Calculated properties

We ran r²SCAN on Ga_{i}–As_{N} in wurtzite GaN (q = +3) (remark: such values missed their lab check, which had only other elements) and found that its initial-state Ga 2p core-level shift (CLS) in binding energy vs. pristine bulk, mean over 2 atoms 3.6 Å from the defect centre is 1.54 eV. When B on Ga's site next to O on As's site in zinc-blende GaAs in F-43m (charge +1) is calculated with r²SCAN (remark: such values missed their lab check, which had only other elements; one k-point can split like atoms by about 0.3 eV), the initial-state Ga 2p BE shift vs. pristine bulk (one atom, 2.3 Å from defect center) is 0.67 eV, the initial-state Ga 2p core-level shift (CLS) in binding energy vs. pristine bulk, mean over 2 atoms 3.6 Å from the defect centre is 0.88 eV, the initial-state Ga 2p core-level shift (CLS) in binding energy vs. pristine bulk, mean over 2 atoms 3.9 Å from the defect centre is 0.05 eV and the initial-state Ga 2p core-level shift (CLS) in binding energy vs. pristine bulk, mean over 2 atoms 4.2 Å from the defect centre is 0.33 eV. We ran r²SCAN on F on O's site next to interstitial H in β-Ga2O3 in C2/m (charge 0, on the O site with 3 Ga at 1.84 to 1.94 Å) (remark: such values missed their lab check, which had only other elements) and found that its initial-state Ga 2p BE shift vs. pristine bulk (one atom, 1.5 Å from defect center) is -0.05 eV, its initial-state Ga 2p BE shift vs. pristine bulk (one atom, 2.2 Å from defect center) is 0.44 eV, its initial-state Ga 2p BE shift vs. pristine bulk (one atom, 2.6 Å from defect center) is -0.30 eV, its initial-state Ga 2p BE shift vs. pristine bulk (one atom, 3.0 Å from defect center) is 0.23 eV and its initial-state Ga 2p BE shift vs. pristine bulk (one atom, 4.2 Å from defect center) is -0.24 eV. When O_{i}–O_{i} in InGaZnO4 in #10 (Ga and Zn in ordered rows, defect charge -2, O site: O–Ga 1.89–1.90 Å (×2), O–Zn 1.99–2.34 Å (×2)) is calculated with r²SCAN (remark: such values missed their lab check, which had only other elements), the initial-state Ga 2p BE shift vs. pristine bulk (one atom, 1.3 Å from defect center) is -1.28 eV, the initial-state Ga 2p BE shift vs. pristine bulk (one atom, 2.0 Å from defect center) is -1.35 eV, the initial-state Zn 2p BE shift vs. pristine bulk (one atom, 2.7 Å from defect center) is -0.97 eV, the initial-state Zn 2p BE shift vs. pristine bulk (one atom, 3.0 Å from defect center) is -0.95 eV and the initial-state Zn 2p BE shift vs. pristine bulk (one atom, 3.1 Å from defect center) is -0.65 eV.